At the SG4 level, BiSbGe2O7 (space group C2) (remark: doubtful: the cell and its end members may not have kept one structure) shows a ΔE_mix vs. C2/m Bi2Ge2O7 and C2/m Sb2Ge2O7 of -2.434 meV/atom.